First-principles data

| formula | symmetry | functional | result |
|---|---|---|---|
| Cs3ZnBr5 | I4/mcm | r2SCAN+rVV10 | elastic constant (C11) 21.7 GPa; elastic constant (C12) 8.2 GPa; elastic constant (C13) 12.0 GPa; elastic constant (C33) 23.5 GPa; elastic constant (C44) 12.3 GPa; elastic constant (C66) 9.1 GPa |
| C₄₀H₂₄N₂Ni₂O₁₀ | P1̄ | r2SCAN+rVV10 | energy of formation -0.2 eV per atom |
| Y₄Sr₃Te₈ | C2/m | r2SCAN+rVV10 | states at Fermi level with spin-orbit coupling 0.30 per eV per atom |
| SnInBa | P6₃/mmc | DFT-r2SCAN | states at the Fermi level 0.21 per eV per atom |
| MgNi4Sb | F-43m | DFT-r2SCAN | states at the Fermi level per eV per atom of its element (Ni 3d) 0.83; states at the Fermi level per eV per atom of its element (Sb 5s) 0.059; states at the Fermi level per eV per atom of its element (Sb 5p) 0.44 |
| RhMg₁₃ | C2/m | DFT-r2SCAN | plasma frequency 4.40 eV; rms Fermi velocity 7.06 ×10⁵ m/s; resistivity times mean free path 19.9 ×10⁻¹⁶ Ω m²; lowest plasma frequency 4.32 eV; highest plasma frequency 4.55 eV; resistivity times mean free path along best axis 19.1 ×10⁻¹⁶ Ω m² |
| AlZrMg₂ | P4/mmm | DFT-r2SCAN | plasma frequency 4.36 eV; rms Fermi velocity 5.99 ×10⁵ m/s; resistivity times mean free path 16.6 ×10⁻¹⁶ Ω m²; lowest plasma frequency 3.64 eV; highest plasma frequency 4.68 eV; resistivity times mean free path along best axis 14.5 ×10⁻¹⁶ Ω m² |
| HfCoRu2C | P4/mmm | DFT-r2SCAN | resistivity times mean free path along worst axis 30.7 ×10⁻¹⁶ Ω m²; spin polarisation of current -53 % |
| La2Rh2Sn | C2/c | DFT-r2SCAN | interband ε2 (3 eV) 18; interband ε2 (5 eV) 7.6 |
| GaHfSe | P4/nmm | DFT-r2SCAN | resistivity times mean free path along worst axis 83.7 ×10⁻¹⁶ Ω m² |
| Zn₂PdMn | I4/mmm | DFT-r2SCAN | mean Bader basin volume (Mn) 11.9 Å³; mean Bader basin volume (Pd) 18.4 Å³; mean Bader basin volume (Zn) 13.2 Å³ |
| La₅NSe₄ | I4/mmm | r2SCAN+rVV10 | mean Bader charge (La) 1.54 e; mean Bader charge (N) -1.85 e; mean Bader charge (Se) -1.47 e |
| Zn₄Au | I4/m | DFT-r2SCAN | bulk modulus 110 GPa |
| CrBaNa₂O₄ | I4̄2m | r2SCAN+U shifted to the HSE06 gap | refractive index at long wavelengths 1.82; electronic permittivity 3.29; refractive index at 589 nm 1.85; birefringence at long wavelengths 0.000; birefringence at 589 nm 0.003; Abbe number 29 |
| HfPt4Zn2Ga | P4/mmm | DFT-r2SCAN | states at the Fermi level 0.25 per eV per atom |
| BiGaRh2S6 | P21/m | DFT-r2SCAN | volume 20 Å³ per atom |
| Ho5In3 | P63/mcm | DFT-r2SCAN | nearest neighbours (Ho–In) 3.14 Å |
| Ga₄RhNiSr₂ | Amm2 | DFT-r2SCAN | resistivity times mean free path along worst axis 23.0 ×10⁻¹⁶ Ω m² |
| PtNi₃Ge₂ | P4mm | DFT-r2SCAN | volume 13 Å³ per atom |
| TiCo6Ga | P4/mmm | DFT-r2SCAN | magnetisation 0.93 T; spin polarisation at Fermi level -55 % |
| GaNiTi₄N₂ | P6̄m2 | DFT-r2SCAN | elastic constant (C11) 316 GPa; elastic constant (C12) 126 GPa; elastic constant (C13) 106 GPa; elastic constant (C33) 334 GPa; elastic constant (C44) 77.8 GPa |
| α-FeNaO₂ | - | r2SCAN+U | electron mass (in the ab plane) 1.6 m_e |
| Ga₂Zn₈Ir | C2/m | DFT-r2SCAN | states at Fermi level with spin-orbit coupling 0.26 per eV per atom |
| C13H13NO3 | P21 | r2SCAN with spin–orbit coupling | valence spin splitting 0.00 meV; conduction spin splitting 0.00 meV |
| EuBa₃Br₄F₄ | P4mm | r2SCAN+rVV10 shifted to the HSE06 gap | refractive index at long wavelengths 1.74; electronic permittivity 3.01; refractive index at 589 nm 1.76; birefringence at long wavelengths 0.014; birefringence at 589 nm 0.015; Abbe number 48 |
| C₁₈H₂₀Cu₂I₂N₂O₄S₂ | P1̄ | r2SCAN+rVV10 | mean electron mass 7.10 electron masses |
| Cs₂TeF₆ | P3̄m1 | DFT-r2SCAN | mean electron mass 2.40 electron masses |
| MnRb₂Cl₄F₂ | I4/mmm | r2SCAN+U+rVV10 | calculated least direct gap 1.29 eV |
| ordered Hf₀.₅Zr₄.₅Zn | P4/mmm | DFT-r2SCAN | mean Bader basin volume (Hf) 24.5 Å³; mean Bader basin volume (Zr) 20.7 Å³; mean Bader basin volume (Zn) 23.3 Å³ |
| Ga₄Ni₃Y | P4/mmm | DFT-r2SCAN | interband ε2 (3 eV) 11; interband ε2 (5 eV) 5.6 |
| SnHfRh₂ | I4/mmm | DFT-r2SCAN | interband ε2 (3 eV) 16; interband ε2 (5 eV) 16 |
| C2H6NaO3PSe | P21/c | r2SCAN+rVV10 | electron mass (at 7° from the normal to the bc plane) 1.9 m_e; electron mass (along b) 2.3 m_e; electron mass (at 7° from c) 3.1 m_e |